HSE06 predicts that La$_{3}$Th$_{3}$PaO$_{13}$ in R3m, #160 has a calculated least direct gap of 4.38 eV.

r2SCAN+rVV10 gives ScAs$_{3}$Se$_{6}$ in Pmn2$_{1}$, #31 a calculated least direct gap of 1.00 eV.

HSE06 gives BeB10C4 in C2 a calculated least direct gap of 2.31 eV.

HSE06 predicts that Be$_{2}$SnSiAs$_{4}$ in I$\bar{4}$, #82 has a calculated least direct gap of 1.69 eV and a calculated band gap with spin-orbit coupling of 1.20 eV.